Q: What does r2SCAN on r2SCAN+rVV10 geometries give for a free-standing (001) film of 6 cation layers cut from polar orthorhombic (Pca21) Hf0.5Zr0.5O2 (polar axis c, Hf and Zr in alternate planes, 1×2 cell, with 2 × (OH⁻ added on the positive face and H⁺ added on the negative face), doped with 1 Ge for Hf per 53 Å² cell, dopants in the middle layers) (remark: not checked against measurements)?
A: The solution energy (taking up rutile GeO2 and giving off monoclinic HfO2) is 0.723 eV per Ge.

Q: What does LDA on r2SCAN+rVV10 geometries give for a free-standing (100) film of 6 cation layers cut from polar orthorhombic (Pca21) ZrO2 (polar axis c, 1×2 cell, bare, doped with 1 Ge for Zr per 51 Å² cell, dopants in the second cation layer) (remark: not checked against measurements; includes the doped film's leaving its phase)?
A: The solution energy (taking up rutile GeO2 and giving off monoclinic ZrO2) is -0.228 eV per Ge and the change on doping in the vacuum-level step (face near the dopants minus far face) is -0.04 eV.